Crystal  Symmetry  System  Theory  Single-axis r.m.s. atomic displacement √⟨u²⟩ of Ga at T = 298 K (r2SCAN meta-GGA) [Å]
rhombohedral GaY24La7O48  R-3, rhombohedral  element: Ga  r2SCAN, harmonic  0.077